{"formula": "orthorhombic Cr₃MoFe₂", "sg": "Amm2", "xc": "SCAN+rVV10", "remark": "doubtful", "net magnetic moment [μB per atom]": 0.71}
{"formula": "orthorhombic Nb₄Cu₃", "sg": "Cmmm", "case": "Pt atom occupying a Cu lattice site, on 1 of 12 sublattice sites", "xc": "DFT (PBEsol)", "substitution energy [eV]": -1.40}
{"formula": "monoclinic CuIn₄", "sg": "C2/m", "case": "neutral C interstitial defect, calculated in a cell of 30 atoms", "xc": "DFT (r2SCAN)", "density of states within about 0.4 eV of the Fermi level [states/eV per atom]": 0.358}
{"formula": "monoclinic Y₅CS₅", "sg": "C2/m", "xc": "SevenNet-0 (machine-learned potential)", "volume [Å³ per atom]": 22.2}
{"formula": "(100) tetragonal Pd₇CuP₂ surface", "sg": "I4/mmm", "case": "7.8 Å thin film", "xc": "DFT (PBEsol)", "work function [eV]": 4.80}
{"formula": "double perovskite MgLa₂ZrO₆", "case": "Ba atom occupying a La lattice site, on 1 of 8 sublattice sites", "xc": "DFT (r2SCAN)", "lattice constant a [Å]": 5.701, "lattice constant b [Å]": 5.789, "lattice constant c [Å]": 9.894, "mean distance from the doped site to its 8 nearest neighbours [Å]": 2.784, "change in volume per atom [%]": 0.900}
{"formula": "(10-10) trigonal Y₂ZrN₃ surface", "sg": "P-3m1", "case": "8.7 Å thin film", "xc": "r²SCAN+SOC", "density of states within about 0.2 eV of the Fermi level [states/eV per atom]": 0.338}
{"formula": "WCr5", "sg": "C2/m", "xc": "AM05", "density of states within about 0.2 eV of the Fermi level [states/eV per atom]": 0.682}
{"formula": "CaCu2Al2", "sg": "P4/nmm", "case": "(100) surface, 4.1 Å film", "xc": "hybrid DFT (HSE06)", "remark": "doubtful", "work function [eV]": 3.48}
{"formula": "monoclinic Ta₂Nb₄CN₅", "sg": "C2/m", "xc": "r²SCAN+SOC", "density of states within about 0.4 eV of the Fermi level [states/eV per atom]": 0.276}
{"formula": "hexagonal HfPdSn", "sg": "P6₃mc", "case": "Sc atom occupying a Hf lattice site, on 1 of 12 sublattice sites", "xc": "DFT (r2SCAN)", "substitution energy [eV]": -0.82}
{"formula": "RhCo", "sg": "C2/m", "case": "(001) surface, 8.6 Å film", "xc": "DFT (r2SCAN)", "net magnetic moment [μB per atom]": 1.57}
{"formula": "rhombohedral Mg₂Cd₄HgSe₇", "sg": "R3m", "case": "P atom occupying a Se lattice site (site 3 of 7), on 1 of 28 sublattice sites", "xc": "DFT (r2SCAN)", "remark": "doubtful: the moment doesn't fit the electron count, so bands are partly filled on this k-mesh", "theoretical widest gap near the Fermi level [eV]": 0.663, "theoretical gap between filled and empty levels [eV]": 0.000}
{"formula": "Sc10Sn3Sb3", "sg": "P31m", "case": "In substituting for Sb, 1 in 9", "xc": "DFT (r2SCAN)", "density of states within about 0.4 eV of the Fermi level [states/eV per atom]": 0.744}
{"formula": "rhombohedral GeRhTe₃", "sg": "R-3", "xc": "PBEsol+DMFT", "largest lasting moment of a d shell in the paramagnet [μB]": 0.026, "largest instantaneous moment of a d shell [μB]": 1.130}
{"formula": "cubic ScPtAgIn", "sg": "F-43m", "xc": "DFT (PBEsol)", "formation energy [eV per atom]": -0.67}
{"formula": "Nb₄W₃", "case": "slab cut parallel to the (0001) plane, parent-cubic {111} orientation, thickness of about 13 Å, with replacement of the outermost tungsten by chromium", "xc": "DFT (PBEsol)", "mean distance to the nearest neighbour [Å]": 2.620, "height between the outermost atoms [Å]": 11.11, "distance from a replaced site to the nearest atom of the rest of the film [Å]": 2.330}
{"formula": "hexagonal Pt₂AuCu", "sg": "P6₃/mmc", "xc": "AM05", "density of states within about 0.4 eV of the Fermi level [states/eV per atom]": 0.629}
{"formula": "rhombohedral Ba₃Si₂GeO₉", "sg": "R-3m", "xc": "DFT (r2SCAN)", "mean electron effective mass [electron masses]": 0.39}
{"formula": "rhombohedral Y₂LuAlO₆", "sg": "R-3", "case": "neutral missing Y atom, calculated in a cell of 30 atoms", "xc": "PBEsol+SOC", "remark": "doubtful: the moment doesn't fit the electron count, so bands are partly filled on this k-mesh", "net spin moment of the cell [μB]": 2.345, "largest spin moment on one atom [μB]": 0.445, "largest orbital moment on one atom, in size [μB]": 0.056}
{"formula": "SrGa6", "sg": "P4/mmm", "case": "neutral H interstitial, 28-atom cell, Sr-rich", "xc": "WC", "remark": "doubtful: it includes the strain energy of another functional's geometry", "formation energy [eV]": 1.28}
{"formula": "cubic BaSrUCoO₆", "sg": "F-43m", "xc": "MACE-MPA-0 (machine-learned potential)", "shear modulus (Hill average) [GPa]": 12.33, "Young's modulus (Hill average) [GPa]": 35.58, "highest zone-centre vibration of the computed cell [cm⁻¹]": 728.2, "Poisson's ratio (Hill average)": 0.443, "longitudinal speed of sound in a polycrystal [km/s]": 4.171, "transverse speed of sound in a polycrystal [km/s]": 1.332}
{"formula": "orthorhombic Nb₂V₃Ru₃", "sg": "Cmmm", "xc": "MS-PBEl", "density of states within about 0.4 eV of the Fermi level [states/eV per atom]": 0.907}
{"formula": "HfTi7C4N4", "sg": "R3m", "case": "Bi substituting for Ti (site 6 of 7), 4.76% Bi", "xc": "DFT (r2SCAN)", "density of states within about 0.4 eV of the Fermi level [states/eV per atom]": 0.282}
{"formula": "(010) orthorhombic InGaAl₃Sb₅ surface", "sg": "Imm2", "case": "6.6 Å thin film", "xc": "hybrid DFT (HSE06)", "surface energy [J/m²]": 0.59}
{"formula": "tetragonal YPd₉In₂", "sg": "P4/mmm", "case": "Ag atom occupying a Pd lattice site (site 4 of 4), on 1 of 18 sublattice sites", "xc": "SOGGA", "remark": "doubtful: it includes the strain energy of another functional's geometry", "substitution energy [eV]": 0.20}
{"formula": "(001) orthorhombic PtSi surface", "case": "5.9 Å thin film", "xc": "DFT (PBEsol)", "density of states within about 0.2 eV of the Fermi level [states/eV per atom]": 0.547}
{"formula": "tetragonal KScTe₄", "sg": "P4/nbm", "xc": "hybrid DFT (HSE06)", "theoretical band gap [eV]": 0.41}
{"formula": "orthorhombic Ag₂Ga₂TeSe₃", "sg": "Fmm2", "xc": "N12", "formation energy [eV per atom]": -0.33}
{"formula": "cubic CmO₂", "sg": "Fm-3m", "xc": "hybrid DFT (HSE06)", "remark": "doubtful", "theoretical band gap [eV]": 0.00}
{"formula": "tetragonal BaMnRhP₂", "sg": "I-4m2", "case": "neutral missing P atom, calculated in a cell of 25 atoms", "xc": "DFT (PBEsol)", "density of states within about 0.4 eV of the Fermi level [states/eV per atom]": 0.610, "spin polarisation near the Fermi level [%]": -23.81, "net spin moment of the cell [μB]": 5.256, "largest spin moment on one atom [μB]": 2.680}
{"formula": "orthorhombic Fe₅Ni₆Cu", "sg": "Cmmm", "xc": "DFT (r2SCAN)", "remark": "without LO-TO splitting", "highest zone-center phonon frequency [cm⁻¹]": 289}